First-principles data

formula  system  functional  remark  result
cubic GaAs  As on the Ga site (AsGa), net magnetization 0 μB (q = +2), 1 μB (q = +1)  DD-r2SCAN + one-dimensional multiphonon theory with HSE06 coupling  other routes probably dominate; depends on where the coupling is taken; such values missed their lab check badly, and real capture can be far faster  direct non-radiative multiphonon capture cross-section for holes at 300 K, defect initially in charge state +1 4.7e-19 cm²
underdense amorphous InGaZnO<sub>4</sub> of density 5.53 g/cm³  In atom (bonded to 5 O at 2.07 to 2.28 Å), sample 2, generated by quenching, no defect introduced  DFT-r2SCAN  such values missed their lab check, which had only other elements; a learned potential made the glass; the sign means little, as η is near 1  C_Q (e²qQ/h) of ¹¹⁵In -98 MHz; η<sub>Q</sub> 0.91